First-principles data

subsurface interstitial F under the Si-terminated ZrSi2(021) surface, axes c < a < b, the most weakly bound atom of an adsorbed layer of 4.9 F atoms/nm² (3 per cell), with the others left on the surface, most stable site 2.58 to 5.16 Å deep by r²SCAN+rVV10 on rescaled rev-vdW-DF2 geometries (remark: the same calculation in rev-vdW-DF2 missed its lab check on pure metals) => energy relative to F on the surface 2.68 eV
interstitial F beneath the Si-terminated C49-TiSi2(021) surface, axes a < c < b, the most weakly bound atom of an adsorbed layer of 9.8 F atoms/nm² (8 per cell), with the others left on the surface, most stable site up to 2.37 Å deep by BEEF-vdW on rescaled rev-vdW-DF2 geometries (remark: the same calculation in rev-vdW-DF2 missed its lab check on pure metals; the real surface would probably be partly covered by its own adatoms; a host atom moved far off its site; metastable, as a structure with a displaced host atom lies lower) => energy relative to F on the surface 3.31 eV